{"compound": "otherwise clean GaN(10-10)", "system": "reaction C2H5* + H* → C2H6(g) (recombinative desorption) at two bonded surface atoms (Ga-C2H5 and N-H), 1.32 nm² cell", "method": "rev-vdW-DF2//r2SCAN+rVV10", "remark": "not checked against measurements", "reaction energy with products at infinite separation [eV]": 1.57, "ΔEr to the adsorbed product state, prior to desorption [eV]": 1.26, "energy required to desorb the gaseous product [eV]": 0.31}
{"compound": "otherwise H-covered Si(110)", "system": "reaction SiH3* + H* → SiH2* + H2(g) (elimination from an adsorbed fragment; the group's H leaves with the other site's H) at two bonded surface atoms (Si-SiH3 and Si-H), 1.25 nm² cell", "method": "HSE06-D3(BJ)//r2SCAN+rVV10 with a CCSD(T) cluster correction", "remark": "not checked against measurements; the path's product lies well above the lowest", "reaction energy with products at infinite separation [eV]": 2.84, "ΔEr to the adsorbed product state, prior to desorption [eV]": 2.79, "energy required to desorb the gaseous product [eV]": 0.06}
{"compound": "reaction CHC* → CH* + C* on Si-terminated HfSi(210) (axes b < c < a)", "method": "RPBE//rev-vdW-DF2", "remark": "not checked against measurements; the surface itself rearranges", "ΔE_rxn (species adsorbed separately) [eV]": 0.67}
{"compound": "bare Mo(110)", "system": "reaction AlEt3 → C6H14Al* + H* (by C-H scission; AlEt3 = triethylaluminium), 1.12 nm² cell", "method": "rev-vdW-DF2//r2SCAN+rVV10", "remark": "not checked against measurements", "E(adsorbed products) − E(separated reactants), with the surface annealed [eV]": -3.16}
{"compound": "decomposition of surface-bound CH3NH to surface-bound CH2NH and hydrogen adatom on Ir(111)", "method": "r2SCAN+rVV10//rev-vdW-DF2", "remark": "not checked against measurements", "ΔE_rxn (species adsorbed separately) [eV]": -0.39}
{"compound": "Ru(0001) (clean surface)", "system": "reaction Hf(NMe2)4 → C8H23HfN4* + H* (by C-H scission; Hf(NMe2)4 = tetrakis(dimethylamido)hafnium) at a full inhibitor layer of methoxytrimethylsilane (bound by SiMe3(OMe) → SiC4H11O* + ½ H2; 2.5 per nm²), less one molecule per cell,, 1.57 nm² supercell", "method": "rev-vdW-DF2//r2SCAN+rVV10", "remark": "not checked against measurements; no path to this product was searched; the inhibitors move aside, over an unknown barrier", "final-state energy with products adsorbed, relative to reactants at infinite separation [eV]": -1.39}
{"compound": "borophosphosilicate glass (BPSG) with 3 B and 2 P atoms per 14 Si atoms (Si28B6P4O75 cell)", "system": "reaction P-O + NH3 → P-NH2 + H-O of one molecule with one P-O bond, lowest value found among bonds of this type", "method": "r2SCAN on r2SCAN+rVV10 geometries", "remark": "the same calculation in r2SCAN+rVV10 missed its lab check on reaction energies; the glass is a bond-switching model", "energy of the product minus that of the free molecule plus the empty glass [eV]": -0.45}
{"compound": "elementary step *AlCl + *H → *Al + *HCl over Cu(111)", "method": "rev-vdW-DF2", "remark": "this method puts whole depositions too far uphill", "ΔE_rxn (species adsorbed separately) [eV]": 1.99}
{"compound": "native oxide of molybdenum, modeled as amorphous MoO3 with 4.1 OH per nm²", "system": "reaction [C2H3O2]* + Hf(NMe2)4 → NMe2* + [C2H3O2]Hf(NMe2)3* (Hf(NMe2)4 = tetrakis(dimethylamido)hafnium) at a full inhibitor layer of acetic acid (bound by AcOH + OH* → C2H3O2* + H2O; 4.1 per nm²), less one molecule per cell,, 1.46 nm² supercell", "method": "HSE06-D3(BJ)//r2SCAN+rVV10", "remark": "not checked against measurements; a structure isn't fully relaxed; one patch of a glass that a learned potential made; the reference layer relaxed to a lower form", "final-state energy with products adsorbed, relative to reactants at infinite separation [eV]": -1.98}
{"compound": "SiH2N(CH3)2* decomposition to SiHN(CH3)2* + H* on the Si termination of C49-TiSi2(021) in the a < c < b cell setting", "method": "r2SCAN+rVV10//rev-vdW-DF2", "remark": "not checked against measurements", "ΔE_rxn (species adsorbed separately) [eV]": -0.43}
{"compound": "NH3* + Br* → NH2* + HBr* on Si-terminated TaSi2(10-12)", "method": "RPBE//rev-vdW-DF2", "remark": "not checked against measurements", "ΔE_rxn (species adsorbed separately) [eV]": 0.77}
{"compound": "dissociation of adsorbed AlH(CH3) into adsorbed Al(CH3) and an adsorbed H atom on Al-terminated γ-TiAl(110)", "method": "optB88-vdW//rev-vdW-DF2", "remark": "this method puts whole depositions too far uphill", "ΔE_rxn (species adsorbed separately) [eV]": -0.50}
{"compound": "AlN(0001) with θ(NH2) = 0.75 and θ(NH3) = 0.25 per top-layer Al atom", "system": "reaction N-H* + hexyne → N-(hexyne·H)* (hexyne = 3-hexyne), 1.00 nm² supercell", "method": "r2SCAN+rVV10", "remark": "not checked against measurements; the polar slab has an unscreened field", "E(adsorbed products) − E(separated reactants), with the surface annealed [eV]": -0.37}
{"compound": "amorphous Si3N4 with 4.3 NH2 and 4.3 NH per nm²", "system": "etch step (*N)3Si(NH2) + HF(g) + HF(g) → (*N)2SiF(NH2) + *NH + HF(g) (HF breaking the Si-N back bond, with a second HF as the proton's relay), at the Si that starts bonded to N at 1.72, N at 1.75, N at 1.77 and N at 1.77 Å, whose 1.77 Å bond breaks, 1.16 nm² cell", "method": "RPBE//r2SCAN+rVV10", "remark": "not checked against measurements; its edge-sharing tetrahedra may be unusually reactive; one patch of a glass that a learned potential made; one site of one small amorphous model; the surface is metastable, as it has a lower form", "relative energy of the separated products (separated reactants = 0) [eV]": -0.61}
{"compound": "CH3OH* dissociation to CH3* and OH* on the silicon-terminated hexagonal MoSi2(10-11) surface", "method": "r2SCAN+rVV10//rev-vdW-DF2", "remark": "not checked against measurements", "ΔE_rxn (species adsorbed separately) [eV]": -1.99}
{"compound": "adsorbate-free Si(001)-(2×1)", "system": "reaction SiCl2(g) → SiCl2* (addition to dangling bonds; the Si atom bridges the two sites) at neighbouring atoms of two dimers in one row (bare Ge and bare Ge), 2.36 nm² surface cell", "method": "HSE06-D3(BJ)//r2SCAN+rVV10", "remark": "not checked against measurements; a state with two lone dangling bonds may have a lower, spin-polarized form", "energy of the product relative to the separated reactants [eV]": -2.41}
{"compound": "decomposition of surface-bound NBN to surface-bound BN and nitrogen adatom on Rh(211)", "method": "r2SCAN+rVV10//rev-vdW-DF2", "remark": "not checked against measurements; the slab's lower magnetic state isn't used", "ΔE_rxn (species adsorbed separately) [eV]": -0.63}
{"compound": "borosilicate glass with four B to 15 Si (modelled as Si30B8O72)", "system": "reaction Si-O + HF → Si-F + H-O of one molecule with one Si-O bond, at one 1.62 Å bond picked for a low transition state, with the attacked Si bonded to 4 O, and the leaving O to 2 Si at an angle of 130° to the bond", "method": "r2SCAN+rVV10", "remark": "this method missed its lab check on reaction energies; the glass is a bond-switching model; the attacked bond doesn't fully break", "energy of the product minus that of the free molecule plus the empty glass [eV]": 0.12}
{"compound": "surface dissociation AlH2(N(CH3)3)* → AlH2* + N(CH3)3* on NiAl(110) with Al/Ni termination", "method": "RPBE//rev-vdW-DF2", "remark": "this method puts whole depositions too far uphill", "ΔE_rxn (species adsorbed separately) [eV]": 0.28}
{"compound": "surface reaction CHNH_ads → CNH_ads + H_ads on NiSi(010) terminated by both Ni and Si atoms (axis convention b < a < c)", "method": "optB88-vdW//rev-vdW-DF2", "remark": "not checked against measurements", "ΔE_rxn (species adsorbed separately) [eV]": 0.59}
{"compound": "the reaction CHCHCHCHCHC* → CHCHCCHCHC* + H* on Co(0001)", "method": "r2SCAN+rVV10//rev-vdW-DF2", "remark": "not checked against measurements; its magnetic state may differ from rev-vdW-DF2's", "ΔE_rxn (species adsorbed separately) [eV]": 0.03}
{"compound": "H loss from CH2CH* to give CH2C* and H* on the N-terminated (10-11) facet of epsilon-TaN", "method": "rev-vdW-DF2", "remark": "not checked against measurements", "ΔE_rxn (species adsorbed separately) [eV]": -0.39}
{"compound": "clean Si(001)-2×1, strained by −3.0% in its plane", "system": "reaction As (second layer) + Si (top layer) → As (top layer) + Si (second layer) (direct exchange between the top two layers; the two bonded atoms swap places directly, with no adatom or vacancy to help), 2.22 nm² cell", "method": "RPBE//r2SCAN+rVV10", "remark": "not checked against measurements; a bare dimer is flat rather than buckled in some state", "energy of the products relative to the reactants [eV]": -0.95}
{"compound": "reaction Al(EtCp)* → Al* + (EtCp)* on Al/Ir-terminated IrAl(110)", "method": "RPBE//rev-vdW-DF2", "remark": "this method puts whole depositions too far uphill", "ΔE_rxn (species adsorbed separately) [eV]": 1.16}
{"compound": "a-SiO2 (4.1 OH/nm²)", "system": "reaction [C2H3O2]* + MoOCl4 → Cl* + [C2H3O2]MoOCl3 at a full inhibitor layer of acetic acid (bound by AcOH + OH* → C2H3O2* + H2O; 3.4 per nm²), 1.45 nm² supercell", "method": "r2SCAN+rVV10", "remark": "not checked against measurements; one patch of a glass that a learned potential made; the slab has a lower form", "final-state energy with products adsorbed, relative to reactants at infinite separation [eV]": -0.40, "overall energy change of reaction from isolated reactants to isolated products [eV]": 0.11}
{"compound": "SiN(CH3)2* -> N(CH3)2* + Si* on NiSi2(111) with Si termination", "method": "RPBE//rev-vdW-DF2", "remark": "not checked against measurements", "ΔE_rxn (species adsorbed separately) [eV]": -0.29}
{"compound": "the reaction CH3OH* → CH3O* + H* on Co/Si-terminated CoSi(100)", "method": "RPBE//rev-vdW-DF2", "remark": "not checked against measurements", "ΔE_rxn (species adsorbed separately) [eV]": -0.35}
{"compound": "otherwise clean Si(001)-2×1 with one P atom substituted at the nearest equivalent top-layer site that is not bonded to the site", "system": "reaction Cl* + H* → HCl(g) (recombinative desorption) at neighbouring atoms of two dimers in one row (Si-Cl and Si-H), 2.36 nm² surface cell", "method": "RPBE//r2SCAN+rVV10", "remark": "not checked against measurements", "reaction energy with products at infinite separation [eV]": 2.12}
{"compound": "decomposition of surface-bound CH2CHC(O)CHCHCHC to surface-bound CH2CHC(O)CHCCHC and hydrogen adatom on Ni(111)", "method": "r2SCAN+rVV10//rev-vdW-DF2", "remark": "not checked against measurements; close to its periodic image, so may depend on the cell's size", "ΔE_rxn (species adsorbed separately) [eV]": 0.21}
{"compound": "bare MgO(100)", "system": "etch step PF3(g) → F (on 2 Mg) + PF2 (on 2 Mg and 1 O) (PF3 breaking its P-F bond), 1.41 nm² cell", "method": "r2SCAN+rVV10", "remark": "not checked against measurements; the product is barely a minimum", "E(product) − E(separated reactants) [eV]": -0.31}
{"compound": "Mo(NH2)(PF3)* dissociation to Mo(NH)(PF3)* and H* on the Mo/N termination of β-Mo2N(001)", "method": "rev-vdW-DF2", "remark": "this method puts whole depositions too far uphill", "ΔE_rxn (species adsorbed separately) [eV]": -0.13}
{"compound": "amorphous SiCN:H with a hydrogen content of 39 at.% (simulation cell Si36N22C28H54)", "system": "reaction Si-C + H2O → Si-OH + H-C of one molecule with one Si-C bond, attack at Si bearing 1 N and 3 C, at one 1.91 Å bond selected for a low-energy TS, leaving C attached to 4 Si with its other bonds at 99°, 102° and 108° to this one", "method": "r2SCAN+rVV10", "remark": "this method missed its lab check on reaction energies; the glass is a bond-switching model", "energy of the product minus that of the free molecule plus the empty glass [eV]": -0.27}